With LAK with a full core hole on r2SCAN geometries, we obtain for an O atom (neighbours Ga at 1.84 Å (which has 4 O), Zn at 1.85 Å (3 O), Zn at 1.90 Å (3 O); 2.82 Å from the defect) at an O vacancy (charge 0; the missing O was bonded to 1 In and 3 Zn; nearest metals Zn at 1.8 Å, In at 1.9 Å, Zn at 2.3 Å and Zn at 2.7 Å) in low-density amorphous InGaZnO₄ (5.24 g/cm³) (remark: such values missed their lab check; a learned potential made the glass) a ΔE_onset (O K-edge XAS, relative to the same atom without the defect) of 0.19 eV and an O K-edge absorption centroid shift relative to the same atom without the defect of 0.02 eV. With PW6B95-D3(BJ)//ωB97X-D3(BJ), we obtain for the gas-phase oxidative addition W(CO)5 + H2S → WH(SH)(CO)5 (remark: the same calculation in ωB97M-V missed its lab check on activation energies) an activation enthalpy at 298 K relative to the separated reactants on the singlet surface of -20.2 kJ mol⁻¹. With r2SCAN on HSE06 geometries, we obtain for a nearest-neighbor Ca(Ga)–Sc(Ga) pair in wurtzite gallium nitride (charge +1, spin 1, about Cs symmetry, nucleus: N with 4 Ga at 1.93 to 1.96 Å, 2.89 Å from the atom with the most spin, mean of 2 alike) (remark: in a test radical the isotropic part was over 25% off the all-electron value) an isotropic part of the nitrogen-14 hyperfine tensor of 2.23 MHz and a ¹⁴N dipolar HFCC A_dip (A∥ = A_iso + 2A_dip) of 1.84 MHz. With RPBE ΔSCF on r2SCAN+rVV10 geometries, we obtain for an In atom (bonded to Cl, and to Si of the surface) of intact adsorbed InCl3 on bare Pnma-NiSi(010) (shortest cell edge along b) (adsorbate coverage of 0.89 per nm²) (remark: not checked against measurements; the thin slab distorts; the surface is metastable, as it has a lower form; partly dissociated, with a bond stretched by over 18%; at best metastable, as a reacted form is lower) a shift in In 3d5/2 core ionisation energy (binding energy plus adsorbate-free surface work function) relative to indium attached to 3 Cl in InCl₃ gas of -4.18 eV. Calculations on the reaction HI* → H* + I* on Ru(0001) precovered with 3.1 Me-amd per nm² (1.59 nm² cell, Me-amd: N,N'-dimethylacetamidinate) with RPBE//rev-vdW-DF2 (remark: any barrier to entering the layer is left out; the saddle is mainly another motion than the bond's breaking) yield an apparent activation barrier, referenced to the gas-phase reactant of 1.49 eV. Calculations on a single Cu adatom on one layer of pseudomorphic Co on Rh(111) with transition-state theory on RPBE with PBEsol's prefactor (remark: not checked against measurements; the added element's arrangement is assumed; only a scale, as the barrier is under 3 kT) yield a hopping rate per path in the easiest direction at 25 °C of 1.5e+11 s⁻¹, a hopping rate per path in the easiest direction at 100 °C of 2.6e+11 s⁻¹, a hopping rate per path in the easiest direction at 250 °C of 5e+11 s⁻¹ and a hopping rate per path in the easiest direction at 400 °C of 7.2e+11 s⁻¹. With RPBE//r2SCAN+rVV10, we obtain for the reaction Ga* + 3 F* + H2(g) → Ga vacancy + GaHF2(g) + HF(g) at a top Ga atom (originally bonded to 5 F) on GaF₃(01-12) surface at its five-coordinated site (in-plane supercell area: 2.01 nm2) (remark: r2SCAN+rVV10 missed its lab check on which materials etch) a total reaction energy per atom removed of 2.50 eV. Calculations on a nearest-neighbor Ta(Hf)–Y(Hf) pair in monoclinic hafnia (P2₁/c, No. 14) (charge +1, spin 1/2, about C1 symmetry, nucleus: O with 3 Hf at 2.03 to 2.15 Å, 2.76 Å from the atom with the most spin) with r2SCAN on HSE06 geometries (remark: in a test radical the isotropic part was over 25% off the all-electron value) yield an isotropic hyperfine parameter a for ¹⁷O of -13.0 MHz and an axial component of the ¹⁷O hyperfine tensor, (A∥ − A_iso)/2 of -12.7 MHz. With HSE06, we obtain for Cr on Ge's site in diamond-cubic Ge (Fd-3m) (at the measured lattice, charge 0, spin 1, about Td symmetry, nucleus: Ge with 3 Ge at 2.45 Å and 1 Cr at 2.48 Å, 2.48 Å from the atom with the most spin, mean of 4 alike) (remark: may be spin-contaminated; the isotropic part lacks core polarization) a ⁷³Ge principal hyperfine coupling constant of smallest magnitude of 35.4 MHz, an intermediate-magnitude principal value of the ⁷³Ge hyperfine tensor of 35.4 MHz and a largest-magnitude principal value of the ⁷³Ge hyperfine tensor of 50.8 MHz. Calculations on Liᵢ in niobium monocarbide (NbC) (Fm-3m, No. 225) with PBEsol on r2SCAN geometries (remark: not checked against measurements; the ideal crystal is unstable in this method) yield a heat of solution of Li from bulk lithium of 3.89 eV. Calculations on a nearest-neighbor Ca(Ga)–Liᵢ pair in beta-gallium(III) oxide (C2/m, No. 12) (charge 0, on the Ga site with 6 O at 1.94 to 2.07 Å, atom: Ca with 6 O at 2.16 to 2.33 Å, part of the defect) with PBEsol ΔSCF on r2SCAN geometries (remark: such values missed their lab check, which had only other elements) yield a Ca 2p core-level shift with respect to Ca_Ga in the -1 charge state of 0.46 eV. With r2SCAN, we obtain for an In atom (bonded to 5 O at 2.07 to 2.17 Å) in amorphous In-Zn oxide (In:Zn = 1:2) (defect-free, quenched sample 3) (remark: such values missed their lab check, which had only other elements; a learned potential made the glass) a ¹¹⁵In C_Q of 120 MHz and an asymmetry parameter η of the electric field gradient tensor of 0.48. With r2SCAN, we obtain for Cd(C) in diamond (carbon) (N↑ − N↓ equivalent to 3 μB at q = +1 and 2 μB at q = 0) (remark: this method missed its lab check) a (0/+1) charge transition level above the VBM of 1.20 eV and a donor ionization energy (0/+1) of 3.16 eV. Calculations on Os on Ti's site in rutile TiO2 (P42/mnm) (charge -1, spin 1/2, about C2h symmetry, nucleus: O with 3 Ti at 1.95 to 1.96 Å, 4.09 Å from the atom with the most spin, mean of 4 alike) with HSE06 yield an isotropic hyperfine parameter a for ¹⁷O of -0.21 MHz, an axial component of the ¹⁷O hyperfine tensor, (A∥ − A_iso)/2 of -0.36 MHz, an oxygen-17 quadrupole coupling constant (QCC) of 1.72 MHz, a ηQ of 0.79, a spin-up minus spin-down electron count in the atom's Voronoi cell of 0.002 electrons and a p-orbital spin population in the atom's PAW sphere of 0.001 electrons. Calculations on gaseous MoO2ClI (name: chloroiododioxomolybdenum) with binary-encounter-Bethe (BEB) theory on G0W0 levels//ωB97X-D3(BJ) (remark: not checked against measurements) yield a kiz (Maxwellian, Te = 2 eV) of 3.3e-16 m³/s, a kiz (Maxwellian, Te = 3 eV) of 3e-15 m³/s, a kiz (Maxwellian, Te = 5 eV) of 2e-14 m³/s and a kiz (Maxwellian, Te = 10 eV) of 1.1e-13 m³/s. Calculations on the third transition state in the aqueous cleavage of the Si-Si bond of SiH2-Si on an edge of a ten-atom cage cut from silicon and capped with H, as on a (100) face (a cluster model of silicon) by F⁻ with NH4⁺ (3 further explicit waters, etchant at 1 mol/L, its parts already together, associative path; at this point: Si-O forms and H transfer) with B3LYP-D4/C-PCM yield a r(Si–Si_leaving) of 4.362 angstrom, an absolute value of the imaginary frequency of 1012 1/cm, a r(Si–O, forming) of 1.912 angstrom and an angle θ between the incipient bond and the bond to the leaving group (LG) of 38 degrees.